First-principles data

crystal; symmetry; case; functional; electron affinity [eV]
B5N4P(100) slab; I-4; slab thickness = 6.0 Å; r2SCAN+D4; 3.92
Sc5Ga2N7; C2/m; (100) surface, 9.8 Å film; r²SCAN; 3.73
α-plumbic oxide(010) slab; -; slab thickness = 5.9 Å; HSE06; 6.98
Al2Si2O7(010) slab; P21/c; slab thickness = 4.7 Å; r²SCAN; 3.05